Computed values

We ran r2SCAN on the 197Au Mössbauer resonance in Pd2Ag6Au in P4_2/mnm and found that its quadrupolar splitting for Au is 0.77 mm/s, its EFG tensor eigenvalue Vzz for Au is 7.25 ×10²¹ V/m² and its gold electric field gradient (EFG) asymmetry parameter is 0.10.
When the 193Ir Mössbauer resonance in FeRh2Ir in Cmmm is calculated with r2SCAN, the quadrupolar splitting for Ir is -0.48 mm/s, the EFG tensor eigenvalue Vzz for Ir is -3.10 ×10²¹ V/m² and the iridium electric field gradient (EFG) asymmetry parameter is 0.17.
We ran r2SCAN on the 197Au Mössbauer resonance in La2Rh4AuGe3 in P-4m2 and found that its quadrupolar splitting for Au is 0.12 mm/s, its EFG tensor eigenvalue Vzz for Au is 1.17 ×10²¹ V/m² and its gold electric field gradient (EFG) asymmetry parameter is 0.00.
When the 193Ir Mössbauer spectrum of Ca2Ir3Zn in R-3m is calculated with r2SCAN, the quadrupolar splitting for Ir is -4.23 mm/s, the EFG tensor eigenvalue Vzz for Ir is -25.9 ×10²¹ V/m² and the iridium electric field gradient (EFG) asymmetry parameter is 0.60.
When the 193Ir Mössbauer resonance in SrZrTiIr2 in I-4m2 is calculated with r2SCAN, the quadrupolar splitting for Ir is -4.80 mm/s, the EFG tensor eigenvalue Vzz for Ir is -30.9 ×10²¹ V/m² and the iridium electric field gradient (EFG) asymmetry parameter is 0.18.
When the 197Au Mössbauer resonance in Y2Pd3AuAl4 in P-4m2 is calculated with r2SCAN, the quadrupolar splitting for Au is -0.23 mm/s, the EFG tensor eigenvalue Vzz for Au is -2.16 ×10²¹ V/m² and the gold electric field gradient (EFG) asymmetry parameter is 0.00.
When the 197Au Mössbauer resonance in Y3Mg3PdAu2 in P-62m is calculated with r2SCAN, the quadrupolar splitting for Au is 1.66 mm/s, the EFG tensor eigenvalue Vzz for Au is 15.7 ×10²¹ V/m² and the gold electric field gradient (EFG) asymmetry parameter is 0.00.
When the 197Au Mössbauer resonance in LaAu4Ga4 in P4_2/nmc is calculated with r2SCAN, the quadrupolar splitting for Au is -0.99 mm/s, the EFG tensor eigenvalue Vzz for Au is -8.75 ×10²¹ V/m² and the gold electric field gradient (EFG) asymmetry parameter is 0.62.
We ran r2SCAN on the 197Au Mössbauer resonance in Ca3AuGa3Sn2 in P-62m and found that its quadrupolar splitting for Au is -0.52 mm/s, its EFG tensor eigenvalue Vzz for Au is -4.87 ×10²¹ V/m² and its gold electric field gradient (EFG) asymmetry parameter is 0.00.
When the 197Au Mössbauer resonance in Ba4PtAu in P4/mmm is calculated with r2SCAN, the quadrupolar splitting for Au is 0.20 mm/s, the EFG tensor eigenvalue Vzz for Au is 1.87 ×10²¹ V/m² and the gold electric field gradient (EFG) asymmetry parameter is 0.00.
We ran r2SCAN on the 197Au Mössbauer resonance in Sr2RhAuAl4 in Amm2 and found that its quadrupolar splitting for Au is 2.14 mm/s, its EFG tensor eigenvalue Vzz for Au is 19.4 ×10²¹ V/m² and its gold electric field gradient (EFG) asymmetry parameter is 0.50.
We ran r2SCAN on the 197Au Mössbauer resonance in AuIn8Bi2 in C2/m and found that its quadrupolar splitting for Au is -0.63 mm/s, its EFG tensor eigenvalue Vzz for Au is -5.36 ×10²¹ V/m² and its gold electric field gradient (EFG) asymmetry parameter is 0.84.
When the 193Ir Mössbauer spectrum of Ta3IrAl2C in Fd-3m is calculated with r2SCAN, the quadrupolar splitting for Ir is -1.57 mm/s, the EFG tensor eigenvalue Vzz for Ir is -10.2 ×10²¹ V/m² and the iridium electric field gradient (EFG) asymmetry parameter is 0.00.
When the 197Au Mössbauer resonance in Cu3AuZn3 in P-1 is calculated with r2SCAN, the quadrupolar splitting for Au is 0.36 mm/s, the EFG tensor eigenvalue Vzz for Au is 3.06 ×10²¹ V/m² and the gold electric field gradient (EFG) asymmetry parameter is 0.85.
When the 197Au Mössbauer resonance in La5Ir2Au in I4/mcm is calculated with r2SCAN, the quadrupolar splitting for Au is -1.09 mm/s, the EFG tensor eigenvalue Vzz for Au is -10.3 ×10²¹ V/m² and the gold electric field gradient (EFG) asymmetry parameter is 0.00.
When the 197Au Mössbauer spectrum of Cu3Au2Zn8 in Cmmm is calculated with r2SCAN, the quadrupolar splitting for Au is -1.61 mm/s, the EFG tensor eigenvalue Vzz for Au is -14.9 ×10²¹ V/m² and the gold electric field gradient (EFG) asymmetry parameter is 0.33.